According to GGA-PBE, InScAlAs3 (space group Imm2) has a volume per atom of 27 Å³/atom.